Simulation summary

With PET-OMat-S (machine-learned potential), we obtain for Ta3W2Mo in P4/mmm a formation energy from the elements of -0.12 eV atom⁻¹.
With r²SCAN, we obtain for In3GaN2SbAs in Cm a formation energy from the elements of -0.05 eV atom⁻¹.
Calculations on Ti2NbAl5 in Pmmm with LDA yield a formation energy from the elements of -0.42 eV atom⁻¹.
With r2SCAN+D3(BJ)-ATM, we obtain for AlNbO4 (aluminium niobate) in F-43m a formation energy from the elements of -2.95 eV atom⁻¹.
Calculations on ZrTi2SSe5 in P3m1 with r2SCAN+rVV10 yield a formation energy from the elements of -1.44 eV atom⁻¹.
With SevenNet-0 (machine-learned potential), we obtain for LaAu2InO4 in P-3m1 a formation energy from the elements of -1.56 eV atom⁻¹.
Calculations on RuNiGaSi in Pmmm with r2SCAN+rVV10 yield a formation energy from the elements of -0.38 eV atom⁻¹.
With LDA, we obtain for SrH4O2Cl2 in C2/m a formation energy from the elements of -1.73 eV atom⁻¹. Experiment gives SrH4O2Cl2 (C2/c) a formation enthalpy of -1437 kJ/mol, or -1.655 eV/atom (298.15 K).
Calculations on VAl in Cmcm with RPA@r2SCAN yield a formation energy from the elements of -0.17 eV atom⁻¹.
Calculations on Sr4Cd4SiGe3 in I4mm with SevenNet-0 (machine-learned potential) yield a formation energy from the elements of -0.44 eV atom⁻¹.
With PET-OMAD-S (machine-learned potential), we obtain for Rb2YScSe4 in P2/m a formation energy from the elements of -1.68 eV atom⁻¹.
Calculations on Zr2ZnAl in Cmmm with r²SCAN yield a formation energy from the elements of -0.39 eV atom⁻¹.
Calculations on Cu3Zn2Sb in P-3m1 with OFR2 yield a formation energy from the elements of 0.10 eV atom⁻¹.
Calculations on K3SeO4H in P-43m with LDA yield a formation energy from the elements of -1.24 eV atom⁻¹.
Calculations on NaAg3Cl3Br in P4/mmm with GGA-PBEsol yield a formation energy from the elements of -0.75 eV atom⁻¹.
Calculations on Sc6YN7 in I4/mmm with PET-OMAD-S (machine-learned potential) yield a formation energy from the elements of -2.04 eV atom⁻¹.
Calculations on Cu2AgZn in P4/mmm with HSE yield a formation energy from the elements of -0.02 eV atom⁻¹.
With HSE, we obtain for Ba2LaTaSe6 in R-3 a formation energy from the elements of -1.72 eV atom⁻¹.
With r²SCAN, we obtain for Ge5SSeTe3 in Cm a formation energy from the elements of -0.08 eV atom⁻¹.
Calculations on ZrAuIn in F-43m with r²SCAN yield a formation energy from the elements of -0.62 eV atom⁻¹.
With OFR2, we obtain for Hf2CS in R-3m (remark: doubtful: it includes the strain energy of another functional's geometry) a formation energy from the elements of -1.42 eV atom⁻¹.
Calculations on MoPt3 in P63/mmc with SevenNet-0 (machine-learned potential) yield a formation energy from the elements of -0.36 eV atom⁻¹.
With r²SCAN, we obtain for Ti3WZn2 in P4/mmm a formation energy from the elements of -0.18 eV atom⁻¹.
With MACE-MPA-0+D3(BJ) (machine-learned potential), we obtain for Ca6Se4S in C2 a formation energy from the elements of -1.90 eV atom⁻¹.
With HSE, we obtain for La2Ag2ZnHgGa4 in C222 a formation energy from the elements of -0.53 eV atom⁻¹.
With r²SCAN, we obtain for Fe2Sb2O7 in C2/m (remark: not the ground state) a formation energy from the elements of -1.31 eV atom⁻¹.
With vdW-DF3-opt1, we obtain for InGa3PSb2As in Pmm2 a formation energy from the elements of -0.16 eV atom⁻¹.
With MS0, we obtain for Cs3HF2 in P-3m1 a formation energy from the elements of -1.89 eV atom⁻¹.
Calculations on CdZn3S3Se in R3m with SOGGA yield a formation energy from the elements of -0.67 eV atom⁻¹.
Calculations on ZrPd5 in Cmmm with HSE yield a formation energy from the elements of -0.76 eV atom⁻¹.
Calculations on TiTaRe2Mo4 in R-3m with r2SCAN+rVV10 (remark: doubtful: it includes the strain energy of another functional's geometry) yield a formation energy from the elements of -0.19 eV atom⁻¹.
Calculations on AuCu2AsTe4 in I-42m with r2SCAN+SOC yield a formation energy from the elements of -0.03 eV atom⁻¹.